monoclinic gallia, nickel substitutional on gallium, gallium site having 6 oxygen neighbours, mean distance 2.00 Å, excess of spin-up over spin-down worth 1 μB at charge 0 and 2 μB at charge -1 by r²SCAN (remark: such barriers missed their lab check, and real ones can be far lower) => classical electron capture barrier at charge 0 from the configuration coordinate diagram 0.09 eV, Marcus barrier for conduction-band electron capture by the 0 charge state 0.11 eV
the reaction SiH* → H* + Si* on Si/Ti-terminated C54-TiSi2(131) (axes a < b < c) by rev-vdW-DF2 => Si–H distance in the transition state, breaking bond 1.98 angstrom, abs(ν<sub>imag</sub>) at the TS, rigid slab 592 1/cm, Bader charge on the adsorbate in the transition state (net) -0.49 e, zero-point energy correction to the forward activation energy -0.06 eV
cubic intermetallic IrAl [Pm-3m, cubic], iridium atoms randomly occupying aluminum lattice sites, 2.8 defects per 100 lattice sites, i.e. 6% of the Al sublattice by GGA-PBEsol (remark: a cell changed shape, which a film might not allow) => g(E<sub>F</sub>), electronic density of states per atom at the Fermi level 0.26 states/(eV atom)
unsupported (001) nanosheet comprising 8 cationic layers of orthorhombic Pca21-ZrO<sub>2</sub>, polar c axis, 27 Å² surface cell with 2 H<sub>2</sub>O adsorbed per face and 1 H⁺ moved from the P+ face to the P− face by r2SCAN+rVV10 (remark: not checked against measurements) => average cation Bader charge in cation layer 1 (counted from the positive polar surface) 2.69 e, average cation Bader charge in cation layer 2 (counted from the positive polar surface) 2.68 e, average cation Bader charge in cation layer 3 (counted from the positive polar surface) 2.68 e, average cation Bader charge in cation layer 4 (counted from the positive polar surface) 2.68 e, average cation Bader charge in cation layer 5 (counted from the positive polar surface) 2.68 e, average cation Bader charge in cation layer 6 (counted from the positive polar surface) 2.68 e
the gas-phase ion-pair formation e⁻ + TeOBr2 → TeBr2⁺ + O⁻ + e⁻ by B2GP-PLYP-D3(BJ)//ωB97X-D3(BJ) (remark: not checked against measurements) => thermodynamic threshold (T = 0 K) 10.70 eV
TiO<sub>2</sub>:Ga (rutile, 2 Ga_Ti + 1 V_O in 8 f.u.), most stable configuration found, (110)-oriented film coherently strained on MoO<sub>2</sub>, P1 symmetry, ideal rutile axes with a ≤ b by DFT-LDA (remark: the same calculation in r2SCAN+rVV10 missed its lab check; for one orientation of the dopants; the cell is polar, so this may be a frozen ferroelectric's response; r2SCAN+rVV10 missed a lab check of how strain shifts anatase's soft mode; undoped rutile TiO2 comes out much too soft) => soft-mode wavenumber along a 44 1/cm, soft-mode frequency (E ∥ b) 44 1/cm, frequency of the soft mode polarized along c 170 1/cm, a-axis soft-mode contribution normalized to the a-axis ionic dielectric constant 0.34, fractional soft-mode contribution to ε<sub>ion</sub> along b 0.39, c-axis soft-mode contribution normalized to the c-axis ionic dielectric constant 0.11
reaction Ru(PhEt)(chd)* → Ru(cyclo[CH2CHCHCHCHCH])(PhEt)* + H* on Ru(10-15), PhEt: ethylbenzene, chd: 1,3-cyclohexadiene by harmonic transition-state theory on r2SCAN+rVV10//rev-vdW-DF2 (remark: the same calculation in rev-vdW-DF2 missed its lab check on barriers) => log10 of the reverse rate constant in s⁻¹ at 300 °C, per site at unit coverages 5.3, log10 of the reactive sticking probability at 300 °C 0.0
reaction SiF<sub>2</sub>(NH<sub>3</sub>)(g) + e⁻ → SiF(NH<sub>3</sub>)⁺(g) + F(g) + 2e⁻ by ωB97M-V//ωB97X-D3(BJ) (remark: not checked against measurements) => thermodynamic threshold (T = 0 K) 12.33 eV